Simulation summary

According to r²SCAN, a neutral Zn vacancy defect in ZnBe3O4 (I-42m) (Zn-rich) has a formation enthalpy of 6.0 eV. At the r2SCAN+rVV10 level, a neutral Se vacancy defect in MgCd2Se2S (Cmc21) (Se-rich) shows a formation enthalpy of 3.1 eV. At the r²SCAN level, a neutral Cu vacancy in Sr2CuO3 (Immm) (Cu-rich) shows a formation enthalpy of 1.8 eV. At the r²SCAN level, a neutral Cu vacancy defect in Cu3InO6 (Cmmm) (site 2a at 0 0 0, Cu-rich) shows a formation enthalpy of 3.5 eV. At the r2SCAN+rVV10 level, a neutral Te vacancy defect in Mg5TeSe4 (I-4m2) (Te-rich) shows a formation enthalpy of 3.6 eV. At the r²SCAN level, a neutral O vacancy defect in monoclinic indium vanadate (C2/m) (site 8j at 0.14 0.35 0.03, O-rich) shows a formation enthalpy of 4.2 eV. At the r²SCAN level, a neutral C vacancy defect in monoclinic strontium carbide (C-rich) shows a formation enthalpy of 3.1 eV. According to r²SCAN, a neutral Si vacancy in Co3Al3Si4 (Im-3m) (Si-rich) has a formation enthalpy of 2.4 eV. At the r²SCAN level, a neutral vanadium vacancy defect in pseudolyonsite (copper(II) orthovanadate) (V-rich) shows a formation enthalpy of 11.7 eV. According to r²SCAN, a neutral P vacancy in Sn2P2S6 (Pc) (site 2a at 0.33 0.14 0.77, P-rich) has a formation enthalpy of 2.5 eV. According to r²SCAN, a neutral Ti vacancy defect in AlTiN2 (P4/mmm) (Ti-rich) has a formation enthalpy of 1.8 eV. At the r²SCAN level, a neutral Ga vacancy in Sr3Ga2O6 (I4/mmm) (Ga-rich) shows a formation enthalpy of 7.2 eV. At the r²SCAN level, a neutral Cr vacancy defect in ZrCr5P3 (P21/m) (site 2e at 0.37 0.25 0.01, Cr-rich) shows a formation enthalpy of 0.6 eV. At the r²SCAN level, a neutral N vacancy defect in Al5C3N (P63/mmc) (N-rich) shows a formation enthalpy of 5.0 eV. At the r²SCAN level, a neutral O vacancy defect in cadmium metagermanate ilmenite (R-3) (O-rich) shows a formation enthalpy of 4.2 eV. At the r²SCAN level, a neutral F vacancy in BaSbF5 (Pbcm) (site 4d at 0.12 0.2 0.25, F-rich) shows a formation enthalpy of 5.2 eV. According to r²SCAN, a neutral Y vacancy in X2-Y2SiO5 (C2/c) (site 8f at 0.04 0.24 0.47, Y-rich) has a formation enthalpy of 14.0 eV. According to r²SCAN, a neutral Zn vacancy defect in YZnSn (P63/mmc) (Zn-rich) has a formation enthalpy of 0.8 eV. At the r²SCAN level, a neutral Ca vacancy defect in calciotantite (CaTa4O11) (Ca-rich) shows a formation enthalpy of 11.3 eV. According to r2SCAN+rVV10, a neutral S vacancy defect in β-tin monosulfide (Cmcm) (S-rich) (remark: Another defect let the crystal relax to a form that is 8 meV per atom lower, so the crystal is unstable at 0 K, and these numbers are for the undistorted form) has a formation enthalpy of 2.3 eV. According to r²SCAN, a neutral Mg vacancy defect in Sc3MgRu2 (P4/mmm) (Mg-rich) has a formation enthalpy of 1.2 eV. At the r²SCAN level, a neutral Ce vacancy defect in Ce2N2Se (P-3m1) (Ce-rich) shows a formation enthalpy of 8.2 eV. At the r²SCAN level, a neutral Ga vacancy defect in Mn2CoGa (Imm2) (Ga-rich) (remark: ends as Co on Ga's site beside a vacancy of Co) shows a formation enthalpy of 1.8 eV. According to r²SCAN, a neutral Ga vacancy defect in GaAl7N8 (Cm) (Ga-rich) has a formation enthalpy of 7.5 eV.